DFT results

Task: estimate the optPBE-vdW result for FeCoNi2 (I4/mmm).
Answer: V/N 11.2 A^3/atom

Task: estimate the rVV10 result for C4H5N3Se5 (P-1, no. 2) (remark: doubtful: the cell isn't fully relaxed).
Answer: V/N 15.7 A^3/atom

Q: What does r2SCAN+D3(BJ) give for C6H10Cl4N4Sn (P-1, no. 2)?
A: The V/N is 13.4 A^3/atom.

Task: estimate the r2SCAN meta-GGA result for TaVNi4 (Pmmn, no. 59).
Answer: V/N 12.1 A^3/atom